DFT results

Compound & Case & Theory & Remark & Result \\
\hline
amorphous InGaZnO$_4$ & Ga atom (bonded to 4 O at 1.79 to 1.90 Å), pristine structure from quench run 3 & DFT-r2SCAN & such values missed their lab check; a learned potential made the glass & ⁷¹Ga quadrupole coupling constant (C_Q) -14.1 MHz; electric field gradient asymmetry parameter 0.77 \\
alpha-quartz silicon dioxide & interstitial hydrogen, spin-polarized, total moment 0 μB at charge state +1 and 1 μB at charge state 0 & DD-r2SCAN & one charge is never the lowest (negative U); from an extrapolated curve; such values missed their lab check & lattice relaxation energy in charge state 0, starting from the relaxed structure of charge state +1 4.30 eV \\